First-principles data

| Formula | System | Method | Remark | ¹⁷O a_iso [MHz] | Smallest-magnitude principal component of the oxygen-17 hyperfine interaction [MHz] | ¹⁷O hyperfine tensor eigenvalue of second-largest magnitude [MHz] | Principal ¹⁷O hyperfine coupling constant of largest magnitude [MHz] |
|---|---|---|---|---|---|---|---|
| amorphous GaZnO_x (Ga/Zn = 2/1) | O atom (neighbours Ga at 1.82 Å (which has 4 O), Ga at 1.89 Å (3 O), Zn at 1.99 Å (4 O); 2.87 Å from the defect) at an O vacancy holding one H (charge 0; as H on metal; the missing O was bonded to 2 Ga and 1 Zn; nearest metals Ga at 1.8 Å, Ga at 2.1 Å, Zn at 2.4 Å, Ga at 3.6 Å and Ga at 3.6 Å) | r2SCAN meta-GGA | not checked against measurements; a learned potential made the glass; it may ionize in a larger cell; this form is never the stable one in HSE06 | -126 | -118 | -118 | -140 |